{"compound": "orthorhombic MgB2C2", "space_group": "Cmce", "system": "temperature: 300", "method": "DFT (r2SCAN)", "lattice thermal conductivity in its best direction at 300 K by the Boltzmann equation in r2SCAN [W/(m K)]": 34.90, "mean lattice thermal conductivity with one isotope of each element at 300 K by the Boltzmann equation in r2SCAN [W/(m K)]": 28.19, "share of the heat-carrying phonons' scattering that is by four-phonon collisions at 300 K by the Boltzmann equation in r2SCAN [%]": 3.8, "free path beyond which half of the heat is carried at 300 K by the Boltzmann equation in r2SCAN [nm]": 19.8, "lattice thermal conductivity along a at 300 K by the Boltzmann equation in r2SCAN [W/(m K)]": 29.84, "lattice thermal conductivity along b at 300 K by the Boltzmann equation in r2SCAN [W/(m K)]": 34.90}
{"compound": "layered lithium niobite", "system": "temperature: 300, grain: 20", "method": "DFT (r2SCAN)", "lattice thermal conductivity in its best direction at 300 K by the Boltzmann equation in r2SCAN [W/(m K)]": 27.50, "mean lattice thermal conductivity with one isotope of each element at 300 K by the Boltzmann equation in r2SCAN [W/(m K)]": 20.42, "share of the heat-carrying phonons' scattering that is by four-phonon collisions at 300 K by the Boltzmann equation in r2SCAN [%]": 16.4, "free path beyond which half of the heat is carried at 300 K by the Boltzmann equation in r2SCAN [nm]": 21.6, "lattice thermal conductivity along a at 300 K by the Boltzmann equation in r2SCAN [W/(m K)]": 27.50, "lattice thermal conductivity along b at 300 K by the Boltzmann equation in r2SCAN [W/(m K)]": 27.50}